a collision-limit estimate on ωB97M(2)//PBE0-D3(BJ) with Lindemann falloff run on the gas-phase reaction Cu(P(CH3)3)Cp → Cu(P(CH3)3) + Cp (remark: not checked against measurements) finished: decadic logarithm of the maximum rate coefficient in s⁻¹ at 300 °C in 100 Pa of N2 = -16.5
a collision-limit estimate on CCSD(T)//PBE0-D3(BJ) with Lindemann falloff run on gas-phase reaction IrO2 → IrO + O (remark: not checked against measurements; the program warned about an electronic state; spin-orbit coupling is treated only roughly) finished: decadic logarithm of the maximum rate coefficient in s⁻¹ at 300 °C in 100 Pa of N2 = -40.3
a collision-limit estimate on ωB97M(2)//PBE0-D3(BJ) with Lindemann falloff run on the gas-phase reaction CH2CCHNCH2 → CH2NCHCCH + H (remark: not checked against measurements) finished: decadic logarithm of the maximum rate coefficient in s⁻¹ at 300 °C in 100 Pa of N2 = -15.1